| Crystal | Space group | Method | B_0 [GPa] |
|---|---|---|---|
| Zr10Al3Sb3 | P-62m | r2SCAN meta-GGA | 113 |
| maslovite (BiPtTe) | - | r2SCAN meta-GGA | 95 |
| cubic Y3ZnN | No. 221 | r2SCAN meta-GGA | 87 |
| Sr2Zn3O5 | Immm | r2SCAN meta-GGA | 124 |